DFT results

Task: estimate the r2SCAN+D3(BJ) result for a copper-for-magnesium substitution (Cu(Mg)) in huanzalaite (magnesium tungstate) (with 25% copper).
Answer: total spin moment per cell 1 μ_B and highest spin moment of any atom 0.724 μ_B